## Sc3Co2 [P-3m1]
r²SCAN results
D(EF): 0.65 per eV per atom

## tetragonal IrPtZn₅ [P4/mmm]
r²SCAN results
D(EF): 0.28 per eV per atom